Calculated properties

Compound	Space group	Functional	Conduction-band effective mass [m0]
AgTl2LiS4	I-4	r²SCAN+rVV10	0.16
C19H18N2	P-1	r²SCAN+rVV10	22.00
PaY2Li2S6	C2/m	r2SCAN	0.85
Ta2Zr2Pb4O13	P1	r2SCAN	0.41
GaSb3Se6	Cmc21	r²SCAN+rVV10	0.82
SrCu3Zr4O12	Im-3	r2SCAN	3.60
K3GdV2O8	P21/m	r2SCAN	10.00
Cu2AgLiO2	Ibam	r2SCAN	1.10
Ba3As2	R-3c	r²SCAN+rVV10	0.27
PrLaI6	Amm2	r²SCAN+rVV10	1.20
TmPm2Li3Se6	C2/m	r2SCAN	0.45
KTP-type KSnO5As	-	r2SCAN	0.41
Li2AgBiBr6	C2	r²SCAN+rVV10	1.10
YErNCl3	C2/m	r²SCAN+rVV10	1.50
Ba2MnTe3	Pnma	r²SCAN+rVV10	0.58
Ba2SiTe2S2	P21/m	r²SCAN+rVV10	0.58